Calculated properties

Al5CuTa2 in P4/mmm, No. 123, point defect Au_Cu, 1 in 4 by vdW-DF2 (remark: doubtful: it includes the strain energy of another functional's geometry) → ΔE_sub 0.55 eV
alpha-Ge3N4, point defect Cr_Ge (site 2 of 2), 1 in 12 by r2SCAN meta-GGA → ΔE_sub -0.05 eV